Calculated properties

compound  symmetry  system  method  result
CoNi$_{3}$Cu$_{2}$  No. 156  -  HISS  calculated electronic band gap 0.00 eV
Ru$_{2}$Al$_{3}$  No. 139  arsenic replacing ruthenium, 1 in 10  LDA  density of states within about 0.4 eV of the Fermi energy 0.324 states/eV per atom